First-principles data

At the r²SCAN level, In2ScZr5 (space group Pbam) shows a Re ε_r at 633 nm wavelength of -6.4 and an ε″(633 nm) of 21. According to r2SCAN+rVV10, AgAsFr2I6 (space group Fm-3m) has a m_e* (DOS) of 0.47 m_e, an effective density of states in the conduction band at 300 K of 8e+18 per cm³, an energy separation to the next conduction band of 2.44 eV, an effective mass of a hole (m*_h) of 0.35 m_e, a density-of-states mass m_d* for holes of 1.0 m_e and an effective density of states in the valence band at 300 K of 2.7e+19 per cm³. At the r2SCAN+U level, Mn3O10Si3 (space group C2/c) shows a calculated smallest direct gap of 1.73 eV. At the r²SCAN level, YMn6In6 (space group Imm2) shows a g(E_F) of 0.59 per eV per atom. At the r²SCAN level, Mg2AuIn8 (space group P4/mmm) shows a mean Mg Bader volume of 8.7 Å3, a mean Au Bader volume of 26.1 Å3 and a mean In Bader volume of 27.9 Å3. According to r²SCAN, Mg4AgGa2 (space group Cmmm) has a ratio of absorption cross-section to particle volume for a small sphere suspended in water at wavelengths of 400 to 700 nm of 12 μm²/μm³ and a ratio of absorption cross-section to particle volume for a small sphere suspended in water at wavelengths of 700 to 1350 nm of 4.0 μm²/μm³. At the r²SCAN level, GaLaPdPt (space group P-3m1) shows a Re ε_r at 633 nm wavelength of -1.5 and an ε″(633 nm) of 9.7. According to r²SCAN, the 119Sn Mössbauer spectrum of AgAu6Sn (space group Amm2) has a chemical isomer shift of tin relative to SnO2 or CaSnO3 of 2.02 mm/s, a Sn Mössbauer ΔE_Q of -0.12 mm/s, a principal component of the electric field gradient at the tin site of 1.46 ×10²¹ V/m² and an asymmetry parameter of the electric field gradient at Sn of 0.28. According to r2SCAN+rVV10, K3AlSb2 (space group Ibam) has a mean K Bader volume of 26.1 Å3, a mean Al Bader volume of 11.5 Å3 and a mean Sb Bader volume of 64.6 Å3. At the r²SCAN level, half-Heusler AuGdPb shows a perceptual lightness L* of 77, a colour parameter a* of 3, a CIELAB yellow-blue coordinate b* of 3 and a metric chroma C*_ab of 4. At the r²SCAN level, Co13Ni16 (space group I-43m) shows a Fermi-level DOS projected onto Co 3d orbitals (per eV per Co atom) of 0.56 and a Fermi-level DOS projected onto Ni 3d orbitals (per eV per Ni atom) of 0.87. According to r2SCAN+rVV10, C3H16N6O2S3 (space group C2/c) has a shear modulus of 7.6 GPa, a Young's modulus E of 20.1 GPa, a Poisson's ratio σ of 0.31, a theoretical density of 1.55 g cm⁻³, a B of 17.2 GPa and a Ranganathan–Ostoja-Starzewski anisotropy index of 2.1. At the r²SCAN level, AuMg6Rh2 (space group P-3m1) shows an ω_p of 5.23 eV, an rms band velocity at the Fermi level of 6.31 ×10⁵ m/s, a figure of merit ρ_0λ of 12.4 ×10⁻¹⁶ Ω m², a minimum plasma frequency of 4.93 eV, a largest principal value of ω_p of 5.37 eV and a ρ × λ (best axis) of 12.1 ×10⁻¹⁶ Ω m². At the r²SCAN level, BrCsO4 (space group I41/amd) shows a Br quadrupolar coupling constant C_Q (absolute value) of 4.60 MHz, a highest nuclear quadrupole resonance frequency of bromine of 2.30 MHz, a principal component of the electric field gradient at the oxygen site of 22.3 ×10²¹ V/m², an asymmetry parameter of the electric field gradient at O of 0.02, an O quadrupolar coupling constant C_Q (absolute value) of 13.8 MHz and a highest nuclear quadrupole resonance frequency of oxygen of 4.13 MHz. At the r2SCAN+rVV10 level, BaLaMn2Se5 (space group P4/mmm) shows an elastic stiffness C11 of 94.5 GPa, an elastic stiffness C12 of 74.0 GPa, an elastic stiffness C13 of 25.5 GPa, an elastic stiffness C33 of 66.8 GPa, an elastic stiffness C44 of 10.4 GPa and an elastic stiffness C66 of 33.4 GPa. According to HSE, AlMnO6Sr2 (space group Fm-3m) has a calculated band gap E_g of 0.00 eV.